{"compound": "PdMg7", "space_group": "R-3m", "method": "DFT (r2SCAN)", "average Bader volume of Mg [Å^3]": 15.5, "average Bader volume of Pd [Å^3]": 52.2}
{"compound": "AuLaCaSe3", "space_group": "P21/m", "method": "r2SCAN+rVV10", "average Bader volume of Ca [Å^3]": 14.3, "average Bader volume of La [Å^3]": 21.2, "average Bader volume of Au [Å^3]": 22.6, "average Bader volume of Se [Å^3]": 33.0}
{"compound": "Pb2Nb2O15Se4", "space_group": "C2/c", "method": "DFT (r2SCAN)", "average Bader volume of Pb [Å^3]": 21.2, "average Bader volume of Nb [Å^3]": 9.3, "average Bader volume of Se [Å^3]": 15.9, "average Bader volume of O [Å^3]": 15.3}
{"compound": "Y2Ge", "space_group": "P-62m", "method": "DFT (r2SCAN)", "average Bader volume of Y [Å^3]": 20.1, "average Bader volume of Ge [Å^3]": 37.4}
{"compound": "AuPt4Ca5", "space_group": "P4/mmm", "method": "DFT (r2SCAN)", "average Bader volume of Ca [Å^3]": 12.7, "average Bader volume of Pt [Å^3]": 29.6, "average Bader volume of Au [Å^3]": 31.5}
{"compound": "K2MgGeTe4", "space_group": "I-42m", "method": "r2SCAN+rVV10", "average Bader volume of K [Å^3]": 21.4, "average Bader volume of Mg [Å^3]": 7.7, "average Bader volume of Ge [Å^3]": 19.6, "average Bader volume of Te [Å^3]": 47.5}
{"compound": "Ag5PTe6", "space_group": "C2/m", "method": "r2SCAN+rVV10", "average Bader volume of Ag [Å^3]": 19.6, "average Bader volume of P [Å^3]": 18.6, "average Bader volume of Te [Å^3]": 28.9}
{"compound": "Na4SbI", "space_group": "I41/amd", "method": "r2SCAN+rVV10", "average Bader volume of Na [Å^3]": 11.9, "average Bader volume of Sb [Å^3]": 83.2, "average Bader volume of I [Å^3]": 69.0}
{"compound": "ZrH2S", "space_group": "R3m", "method": "DFT (r2SCAN)", "average Bader volume of Zr [Å^3]": 11.6, "average Bader volume of H [Å^3]": 5.9, "average Bader volume of S [Å^3]": 22.0}
{"compound": "AuSrGe", "space_group": "P-6m2", "method": "DFT (r2SCAN)", "average Bader volume of Sr [Å^3]": 19.4, "average Bader volume of Au [Å^3]": 30.5, "average Bader volume of Ge [Å^3]": 25.9}
{"compound": "In3Ti4Hf", "space_group": "P4/mmm", "method": "DFT (r2SCAN)", "average Bader volume of Hf [Å^3]": 20.5, "average Bader volume of Ti [Å^3]": 14.7, "average Bader volume of In [Å^3]": 25.3}
{"compound": "AmGa2Cl8", "space_group": "P2/c", "method": "r2SCAN+rVV10", "average Bader volume of Ga [Å^3]": 10.7, "average Bader volume of Am [Å^3]": 22.6, "average Bader volume of Cl [Å^3]": 31.0}